Task: estimate the r2SCAN+rVV10 result for NHMe2/Ru(101̄0) (bare surface) (coverage 1.09 per nm², intact).
Answer: net Bader charge on the adsorbate 0.12 e and work function change on adsorption -1.16 eV

Task: estimate the rev-vdW-DF2 on r2SCAN+rVV10 geometries result for the reaction Si-O + HCl → Si-Cl + H-O of one molecule with one Si-O bond in H-containing amorphous SiOCN (11 at.% H, simulated as Si₄₀O₄₀N₁₈C₁₀H₁₄) (at one 1.66 Å bond picked as typical, with the attacked Si bonded to 2 O, 1 N and 1 C, and the leaving O to 2 Si at an angle of 120° to the bond) (remark: not checked against measurements; the glass is a bond-switching model).
Answer: energy of the molecule beside the bond before it reacts (relative to the free gas and the empty glass) -0.01 eV

Q: What does LAK on r2SCAN geometries give for an H atom (of a hydroxyl; nearest O at 0.993 and 1.70 Å; its O has Ga at 2.06 Å (which has 5 O), In at 2.12 Å (5 O)) at interstitial H (charge -1; as a hydroxyl; nearest metals Ga at 2.4 Å, In at 2.4 Å, Ga at 2.5 Å, Zn at 2.6 Å and Ga at 2.7 Å) in amorphous multicomponent oxide with In, Ga and Zn cations in a mole ratio of 1:4:1 (remark: such values missed their lab check, which had only other elements; a learned potential made the glass; metals trap two of the electrons, and in HSE06 such forms are almost never as stable as charge +1)?
A: The quadrupole coupling C_Q of ²H is 0.198 MHz and the field-gradient asymmetry η is 0.15.

Q: What does r2SCAN give for Zn dissolved interstitially in a-Si:H with 10% H (charge 0, mean over cells' lowest sites) (remark: not checked against measurements; a learned potential made the glass; the glass settled further in some cells)?
A: The solution energy (against bulk Zn) is -0.12 eV and the solution energy (against a free Zn atom) is -1.60 eV.

Task: estimate the r2SCAN with semicore states result for an O atom (bonded to 1 In and 3 Ga at 1.94 to 2.29 Å) in amorphous In-Ga-O with In:Ga = 1:2 (defect-free, quenched sample 3) (remark: such values missed their lab check; a learned potential made the glass).
Answer: quadrupole coupling C_Q of ¹⁷O 3.17 MHz

Task: estimate the HISS result for an interstitial O atom close to the interface between SiO₂ and 4H-SiC(112̄0) (0.6 Å into the amorphous SiO2 from interface 1, bonded to 2 Si at charge +2, bonded to 2 Si at charge -2) (remark: one site in one model; its rebonding leaves an atom further out short of a bond; the defect moves or rebonds away from this site; not converged with the cell's size; its depth differs with its charge; the same calculation in HSE06 missed its lab check).
Answer: transition level above valence band of 4H-SiC (0/-2) 2.83 eV

Q: What does B2GP-PLYP-D3(BJ)//ωB97X-D3(BJ) give for the gas-phase dissociative ionization e⁻ + GaCl2(hfac) → GaCl2⁺ + hfac + 2 e⁻ (hfac: hexafluoroacetylacetonato) (remark: not checked against measurements)?
A: The thermochemical threshold energy at 0 K is 12.76 eV.

Q: What does rev-vdW-DF2 give for a 4-layer stack of GaSe in AbbA BccB CbbC BaaB stacking (sites lettered from the bottom, anions in capitals) (remark: not checked against measurements)?
A: The valence band maximum relative to the vacuum above is -5.456 eV and the conduction band minimum relative to the vacuum above is -4.427 eV.

Task: estimate the HSE06 result for the Cl_O–Mg_Zr complex in monoclinic zirconium dioxide (charge -2, spin 1/2, on the O site with 3 Zr at a mean 2.09 Å, about C1 symmetry, nucleus: Cl with 1 Mg at 2.35 Å and 2 Zr at 2.48 to 2.53 Å, part of the defect, 2.48 Å from the atom with the most spin).
Answer: quadrupole coupling eQVzz/h of ³⁵Cl 9.87 MHz, field-gradient asymmetry η 0.52, net spin on the atom (in its Voronoi cell) 0.011 electrons, net p spin on the atom (in its PAW sphere) -0.001 electrons and net d spin on the atom (in its PAW sphere) 0.002 electrons

Task: estimate the optB88-vdW//rev-vdW-DF2 result for the reaction Rh(C2H4)2(acac)* → Rh(C2H4)2* + acac* on Rh(211) precovered with 5.6 Al per nm² (1.78 nm² cell, acac: acetylacetonate) (remark: the same calculation in rev-vdW-DF2 missed its lab check on clean surfaces' barriers).
Answer: energy of the transition state relative to the gas-phase reactant -2.72 eV

Q: What does r2SCAN+rVV10 give for the band of the Si-N stretch of NH2 bonded to Hf and Si (4 modes per cell) at the reacting site before the step N-HfCl(NH2)2* + NH3 → N-Hf(NH2)3* + HCl (earlier: HfCl4 binds at N-H and loses Cl as HCl, then NH3 replaces the grafted group's Cl with NH2, releasing HCl (twice)) on β-Si₃N₄(0001) surface terminated with 6.0 NH₂ and 6.0 NH per nm² (1.5 nm² cell) (remark: less sure, as it couples to atoms that were held)?
A: The share of the named motion in the band is 46 %.

Task: estimate the r2SCAN result for the V_O–V_Si complex in α-quartz silicon dioxide (P3₂21, no. 154) (in its lowest form at each charge) (remark: depends on the cell's size; not checked against measurements).
Answer: relaxation volume (charge 0) -22.6 Å³, slope of the formation energy with tensile biaxial strain in the (001) plane (charge 0) -114 meV/%, slope of the formation energy with tensile strain under uniaxial stress along [100] (charge 0, minimum over orientations) -115 meV/% and slope of the formation energy with tensile strain under uniaxial stress along [100] (charge 0, maximum over orientations) 65 meV/%

Task: estimate the PBEsol ΔSCF on r2SCAN geometries result for a Hf atom (bonded to 6 O at 2.05 to 2.37 Å and 1 N at 2.09 Å; bonded to the added N; 2.8 Å into the orthorhombic Hf0.5Zr0.5O2 from the electrode's outer plane that the polarization points towards) at interstitial N (1.5 Å outside the electrode's outer plane that the polarization points towards) in a stack of orthorhombic Hf₀.₅Zr₀.₅O₂ thin film between (111)-oriented TiN electrodes, with 5.6 additional oxygen atoms per square nanometer (remark: atoms' shifts narrowly missed their lab check; one small model of the interface; the oxide has a head-to-head domain wall; includes a wider rearrangement of the stack; a final state screened by an electron from the metal, up to 1 eV under the poorly screened one; the oxide's binding energies are probably too high).
Answer: difference of the Hf 4f binding energy from that of gaseous HfF4 (the solid's counted from the Fermi level, and the gas's from the vacuum level) -8.59 eV

Task: estimate the HSE06 result for the Ta_Hf–Y_Hf complex in HZO (Pc, no. 7) (polar orthorhombic phase, Hf and Zr in alternate (001) planes, charge +1, spin 1/2, about C1 symmetry, nucleus: Hf with 7 O at 2.03 to 2.22 Å, 2.21 Å from the atom with the most spin) (remark: a lower, rearranged state exists; the isotropic part lacks core polarization).
Answer: isotropic ¹⁷⁷Hf hyperfine coupling a -22.4 MHz and axial ¹⁷⁷Hf hyperfine coupling b (A∥ = a + 2b) -0.74 MHz

Q: What does RPBE//rev-vdW-DF2 give for MoH2Cp2 adsorbed on Si-terminated tetragonal MoSi2(112) precovered with 3.6 N(CH3)2 per nm² (1.65 nm² cell) (remark: the same calculation in rev-vdW-DF2 missed its lab check on clean surfaces)?
A: The adsorption energy (negative if bound) is 2.19 eV.

Q: What does ωB97M-V//ωB97X-D3(BJ) give for the gas-phase protolysis WHCp2(OH) + H2O → WCp2(OH)2 + H2 (remark: this method missed its lab check on activation energies)?
A: The activation enthalpy at 298 K (from separated reactants, singlet path) is 185.3 kJ/mol.

Q: What does PBEsol on HSE06 geometries give for a Hᵢ center in diamond-cubic germanium (Fd3̄m, no. 227) (at the measured lattice, charge 0, spin 1/2, about D3d symmetry, nucleus: Ge with 4 Ge at 2.43 to 2.45 Å, 3.71 Å from the atom with the most spin, mean of 6 alike) (remark: this charge is never the stable one; probably depends on the cell's size; the isotropic part lacks core polarization)?
A: The isotropic ⁷³Ge hyperfine coupling a is -10.1 MHz and the axial ⁷³Ge hyperfine coupling b (A∥ = a + 2b) is 0.08 MHz.

Q: What does transition-state theory on RPBE with r2SCAN+rVV10's prefactor give for a single Mn adatom at an A step (with a square microfacet) of Ir(111) (remark: the same calculation in r2SCAN+rVV10 missed its lab check on barriers)?
A: The rate per path of hopping on the terrace (25 °C) is 3.6e+09 s⁻¹, the rate per path of hopping on the terrace (100 °C) is 1.3e+10 s⁻¹ and the rate per path of hopping on the terrace (250 °C) is 5.9e+10 s⁻¹.

Q: What does r2SCAN give for an O atom (bonded to 2 Ga and 2 Zn; to 1 Ga and 2 Zn without the defect; 2.76 Å from the defect) at interstitial H (charge -1; as a hydroxyl; nearest metals Ga at 2.4 Å, Ga at 2.6 Å, Zn at 2.7 Å, Ga at 2.8 Å and Ga at 2.8 Å) in amorphous Ga-Zn-O with Ga:Zn = 1:1 (remark: such values missed their lab check; a learned potential made the glass; metals trap two of the electrons; the sign means little, as η is near 1)?
A: The quadrupole coupling C_Q of ¹⁷O is 3.06 MHz and the field-gradient asymmetry η is 0.97.

Task: estimate the rev-vdW-DF2//r2SCAN+rVV10 result for the etch step *OH + *OH → *O + H2O(g) (H2O forming from OH and a neighbouring OH; once the site has reacted with 2 HF) on clean w-ZnO(101̄0) (1.34 nm² cell) (remark: not checked against measurements; the initial surface may have a lower form).
Answer: activation barrier 1.65 eV and reverse barrier (from the adsorbed products) 1.16 eV

Q: What does r2SCAN+rVV10 give for the reaction Hf(CO)* + 4 F* → Hf vacancy + HfF4(CO)(g) at a top Hf atom (originally bonded to 6 F) on amorphous HfOF₂ (1.39 nm² cell) (remark: not checked against measurements; a state may be metastable; one site of one small amorphous model)?
A: The desorption energy of the etch product is 3.14 eV.

Q: What does HSE06 give for (V_O + F) near the interface of amorphous SiO₂ with overlying orthorhombic Hf₀.₅Zr₀.₅O₂(100) (3.0 Å into the orthorhombic Hf0.5Zr0.5O2 from interface 1) (remark: one site in one model; shallow levels aren't counted)?
A: The stable charge across the gap of orthorhombic Hf0.5Zr0.5O2 is 1 e.

Q: What does HSE06 give for the Ga_Al–Hf_Al complex in θ-aluminum oxide (C2/m, no. 12) (in its lowest form at each charge) (remark: not checked against measurements)?
A: The relaxation volume (charge -1, Fermi level at the valence band top) is 13.7 Å³, the relaxation volume (charge -1, Fermi level at the conduction band bottom) is 6.4 Å³, the slope of the formation energy with tensile biaxial strain in the (001) plane (charge -1, Fermi level at the valence band top) is -205 meV/% and the slope of the formation energy with tensile strain under uniaxial stress along [100] (charge -1, Fermi level at the valence band top) is -23 meV/%.

Q: What does HSE06 on r2SCAN geometries give for an extra Ge atom in organosilicate glass (SiCOH) with CH2 as a quarter of its bridges (mean over cells' lowest sites) (remark: not checked against measurements; the glass is a bond-switching model)?
A: The transition level above valence band (+2/+1) is 1.60 eV and the transition level above valence band (+1/0) is 2.11 eV.